[r²SCAN+rVV10] Hg3Te2At2 (space group R-3m): volume = 37.5 Å³ per atom
[r²SCAN] GdMnAu2 (space group Fm-3m): volume = 20.5 Å³ per atom
[r²SCAN] Zr2GaAl3 (space group P63/mmc): theoretical density = 5.30 g/cm^3, energy of cohesion = 4.77 eV per atom, total density of states (TDOS) at EF = 0.263 per eV per atom
[HSE] Cs2LiLaBi2 (space group Ibam): calculated electronic band gap = 1.24 eV